With r2SCAN+rVV10, we obtain for a shorted capacitor of polar (Pca21) Hf0.5Zr0.5O2 (111) between Pt(111) electrodes (6 cation planes thick, ordered alloy, fcc Pt strained to fit the film, abrupt single-domain model, polarization counted from cubic fluorite, with 1 O added for each outermost cation at its top interface, polarized toward the top interface) (remark: not checked against measurements; an electrode reconstructed) a P_z(film center)/P_z(bulk) of 125 %.